formula & system & functional & remark & result \\
\hline
low-density a-InGaZnO4 (ρ = 5.53 g/cm³) & O atom (bonded to 1 In and 2 Ga; 3.22 Å from the defect) at interstitial H (charge -1; as a hydroxyl; nearest metals Ga at 2.4 Å, Zn at 2.5 Å, Ga at 2.7 Å, In at 2.9 Å and Zn at 3.0 Å) & LAK on r²SCAN geometries & such values missed their lab check; a learned potential made the glass; metals trap two of the electrons, and in HSE06 such forms are almost never as stable as charge +1; includes a lasting rearrangement of the glass & C_Q(¹⁷O) 5.39 MHz \\
amorphous In-Ga-Zn oxide (In:Ga:Zn = 2:1:1) & O atom (bonded to 1 In, 1 Ga and 1 Zn at 1.83 to 2.08 Å) (the lower in coupling of 2 such), defect-free, quenched sample 5 & r²SCAN with semicore states & such values missed their lab check; a learned potential made the glass & C_Q(¹⁷O) 5.31 MHz \\
a-InGaZnO (In:Ga:Zn = 5:1:3) & O atom (bonded to 2 In, 1 Ga and 1 Zn at 1.83 to 2.40 Å), pristine structure from quench run 1 & LAK on r²SCAN geometries & such values missed their lab check; a learned potential made the glass & C_Q(¹⁷O) 1.55 MHz \\
a-InGaZnO (In:Ga:Zn = 5:1:6) & O atom (bonded to 1 In and 3 Zn at 1.96 to 2.34 Å), pristine structure from quench run 3 & HSE06 on r²SCAN geometries & such values missed their lab check; a learned potential made the glass & C_Q(¹⁷O) -1.99 MHz \\
a-InGaZnO (In:Ga:Zn = 1:3:6) & O atom (bonded to 1 In, 1 Ga and 2 Zn; 3.20 Å from the defect) at an O vacancy holding one H (charge -1; as H on metal; the missing O was bonded to 1 In, 1 Ga and 1 Zn; nearest metals Ga at 2.1 Å, Zn at 2.3 Å, Zn at 3.1 Å, In at 3.4 Å and Zn at 3.5 Å) & r2SCAN & such values missed their lab check; a learned potential made the glass; it may ionize in a larger cell; metals trap two of the electrons, and in HSE06 such forms are almost never as stable as charge +1 & C_Q(¹⁷O) 4.19 MHz; electric-field-gradient (EFG) asymmetry η 0.14 \\
a-InGaZnO (In:Ga:Zn = 2:2:1) & O atom (bonded to 1 In and 2 Ga; 3.17 Å from the defect) at interstitial H (charge -1; as a hydroxyl; nearest metals Ga at 2.5 Å, In at 2.7 Å, Ga at 3.2 Å, In at 3.2 Å and Ga at 3.5 Å) & HSE06 on r²SCAN geometries & such values missed their lab check; a learned potential made the glass; it may ionize in a larger cell; metals trap two of the electrons, and in HSE06 such forms are almost never as stable as charge +1; includes a lasting rearrangement of the glass & C_Q(¹⁷O) 5.79 MHz \\
a-InGaZnO (In:Ga:Zn = 1:2:1) & O atom (bonded to 2 In, 1 Ga and 1 Zn; 2.60 Å from the defect) at an O vacancy (charge 0; the missing O was bonded to 3 In and 1 Ga; nearest metals In at 1.3 Å, Ga at 2.0 Å, In at 2.4 Å, In at 2.5 Å and Zn at 3.1 Å) & HSE06 on r²SCAN geometries & such values missed their lab check; a learned potential made the glass & C_Q(¹⁷O) 1.42 MHz \\
a-InGaZnO (In:Ga:Zn = 3:1:2) & O atom (bonded to 3 In and 1 Zn; to 2 In and 1 Zn without the defect; 3.56 Å from the defect) at an O vacancy (charge 0; the missing O was bonded to 3 In and 1 Zn; nearest metals Zn at 1.6 Å, In at 1.9 Å, In at 2.5 Å, In at 2.9 Å and In at 3.1 Å) & LAK on r²SCAN geometries & such values missed their lab check; a learned potential made the glass; it may ionize in a larger cell & C_Q(¹⁷O) 1.94 MHz \\
a-InGaZnO (In:Ga:Zn = 1:1:2) & O atom (bonded to 1 In, 2 Ga and 1 Zn at 1.85 to 2.31 Å), pristine structure from quench run 3 & r2SCAN & such values missed their lab check; a learned potential made the glass & C_Q(¹⁷O) 3.28 MHz; electric-field-gradient (EFG) asymmetry η 0.40 \\
a-InGaZnO (In:Ga:Zn = 1:3:2) & O atom (bonded to 1 Ga and 3 Zn; 3.97 Å from the defect) at an O vacancy (charge 0; the missing O was bonded to 2 Ga and 1 Zn; nearest metals Ga at 1.5 Å, Ga at 1.8 Å, Zn at 2.7 Å, Ga at 3.4 Å and Zn at 3.5 Å) & LAK on r²SCAN geometries & such values missed their lab check; a learned potential made the glass; the sign means little, as η is near 1 & C_Q(¹⁷O) -2.33 MHz \\
amorphous In-Ga-Zn oxide (In:Ga:Zn = 4:1:1) & O atom (bonded to 2 In and 2 Ga; 3.27 Å from the defect) at an O vacancy (charge 0; the missing O was bonded to 2 In and 2 Ga; nearest metals Ga at 1.5 Å, Ga at 1.7 Å, In at 2.3 Å, In at 2.4 Å and Ga at 3.4 Å) & LAK on r²SCAN geometries & such values missed their lab check; a learned potential made the glass; the structure isn't a minimum in HSE06 & C_Q(¹⁷O) 4.24 MHz \\
amorphous In-Ga oxide (In:Ga = 3:1) & O atom (bonded to 3 In at 1.98 to 2.07 Å), defect-free, quenched sample 2 & HSE06 on r²SCAN geometries & such values missed their lab check; a learned potential made the glass & C_Q(¹⁷O) 5.83 MHz \\